Computed values

Q: What does r2SCAN give for a Zr_Ca center in CaAg2 (Imma) (1 out of 8)?
A: The lattice constant a is 4.631 Å, the lattice constant b is 7.130 Å, the lattice constant c is 8.165 Å, the mean distance from the doped site to its 16 nearest neighbours is 3.372 Å and the change in volume per atom is -2.551 %.

Task: estimate the MS-B86bl result for InGa7AsP7 (Pmm2) (close pair) (remark: doubtful: it includes the strain energy of another functional's geometry).
Answer: interaction energy of the pair (negative for attraction) -0.010 eV

Task: estimate the MACE-MPA-0 (machine-learned potential) result for ordered BeSiP0.5Sb0.5As (P1).
Answer: highest zone-centre vibration of the computed cell 571.5 cm⁻¹

When SnSe2 (P-3m1) is measured, the band gap is 1.02 eV.
Task: estimate the HSEsol result for 1T-SnSe2 (P-3m1).
Answer: calculated band gap 1.22 eV

Q: What does M06-SX give for spinel Mg2VO4?
A: The largest spin moment on one atom is 0.989 μB.

Q: What does r2SCAN+SOC give for Pb substituting for In (site 1 of 2) in Pd12In3Sn (P4/mmm) (1 in 6) (remark: doubtful: it includes the strain energy of another functional's geometry)?
A: The substitution energy is 0.75 eV.

Task: estimate the r2SCAN result for a H_N center in Ti7GaN2 (Fm-3m) (1 out of 8).
Answer: substitution energy 3.61 eV

Task: estimate the r2SCAN result for the (11-20) surface of BaFeTeO6 (P312) (5.1 Å film) (remark: doubtful).
Answer: magnetic moment 0.44 μB per atom

Task: estimate the HISS result for YAu4 (C2/m).
Answer: calculated band gap 0.00 eV

Q: What does r2SCAN give for the (11-20) surface of Hf2TiSiC4 (P3m1) (5.1 Å film)?
A: The calculated smallest direct gap is 0.553 eV.

Task: estimate the PBEsol result for an In_Sn center (site 1 of 3) in CaNb6Sn6 (P6/mmm) (1 out of 12).
Answer: density of states within about 0.4 eV of the Fermi level 0.602 states/eV per atom

Task: estimate the HSE06 result for Rb2PoCl6 (I4/m).
Answer: calculated smallest direct gap 4.505 eV

Q: What does HSE06 give for La4H3F9 (Cm)?
A: The volume is 13.6 Å³ per atom.

Task: estimate the r2SCAN result for a CoSn4(010) slab (Ccce) (17.2 Å thick film) (remark: doubtful: this method may have relaxed the cell to another structure than the given one).
Answer: surface energy 0.54 J/m²

Task: estimate the MACE-MPA-0 (machine-learned potential) result for ordered Ba0.5Sr0.5PbO2 (Cmmm).
Answer: volume 19.0 Å³ per atom

Q: What does HSE06 give for a Mn_Cr center in Zr2Cr3Si (P6_3/mmc) (1 out of 18)?
A: The substitution energy is 0.29 eV.